Computed values

| crystal | symmetry | theory | result |
|---|---|---|---|
| monoclinic As4Ni2Sr3 | C2/m | r²SCAN | permittivity at 633 nm (ε1) 1.0; permittivity at 633 nm (ε2) 17 |
| orthorhombic Ga4Pd2Sr | Pnma | r²SCAN | nearest neighbours (Pd–Ga) 2.48 Å; nearest neighbours (Sr–Ga) 3.27 Å |
| rhombohedral AlAsSeZn | R3m | r2SCAN with spin–orbit coupling | valence split off energy 0.30 eV; valence spin splitting 0.00 meV; conduction spin splitting 0.00 meV |
| orthorhombic Au4Sc3Si4 | Immm | r²SCAN | permittivity at 633 nm (ε1) 7.3; permittivity at 633 nm (ε2) 23 |
| rhombohedral Bi2LaY | R-3m | r2SCAN+rVV10 | resistivity times mean free path along worst axis 111 ×10⁻¹⁶ Ω m² |
| Cs3AgCd2Br8 | P-3m1 | r2SCAN+rVV10 | hole mass (in the ab plane) 1.9 m_e; hole mass (along c) 39 m_e |
| orthorhombic MgY3 | Immm | r²SCAN | magnetic moment 0.00 μB/atom |
| rhombohedral Al2AuBa | R-3m | r²SCAN | states at the Fermi level per eV per atom of its element (Ba 5d) 0.70; states at the Fermi level per eV per atom of its element (Au 5d) 0.071; states at the Fermi level per eV per atom of its element (Al 3p) 0.35 |
| monoclinic Ag2GeIn2Se6 | Cc | r2SCAN+rVV10 | field gradient Vzz (Ge) -1.08 ×10²¹ V/m²; field gradient's asymmetry (Ge) 0.85; quadrupole coupling size (Ge) 5.13 MHz; highest NQR line (Ge) 0.802 MHz |
| Cs3SrCd2F9 | P-3m1 | r²SCAN | mean Bader basin volume (Cs) 33.4 Å³; mean Bader basin volume (Sr) 16.2 Å³; mean Bader basin volume (Cd) 14.0 Å³; mean Bader basin volume (F) 15.7 Å³ |
| triclinic Ba2H2O34PdS10 | P-1 | HSE | calculated band gap 3.83 eV |
| tetragonal AgCu4La5 | P4/mmm | r²SCAN | formation energy -0.14 eV/atom |
| tetragonal Cl2F4KTa | P4_2/mcm | r²SCAN | volume 21.6 Å³/atom |
| tetragonal Ca4Sb2Te | I-42d | r2SCAN+rVV10 | formation energy -1.44 eV/atom |
| HoZn3 | Pnma | r²SCAN | states at the Fermi level 0.41 per eV per atom |
| orthorhombic Ba3OP3Ta | Pnma | HSE | calculated least direct gap 1.78 eV; calculated band gap with spin-orbit coupling 1.74 eV; calculated least direct gap with spin-orbit coupling 1.77 eV |